Computed values

optPBE-vdW predicts that ZnSiS3 (space group R-3) has an energy of formation of -0.64 eV per atom. PBEsol gives In2AlNAs2 (space group Cm) an energy of formation of -0.23 eV per atom. SevenNet-l3i5 (machine-learned potential) gives Ir5 Rh3 (space group P4/mmm) an energy of formation of -0.02 eV per atom. BEEF-vdW gives Cu1 Si1 Sr1 (space group P6_3/mmc) an energy of formation of -0.34 eV per atom.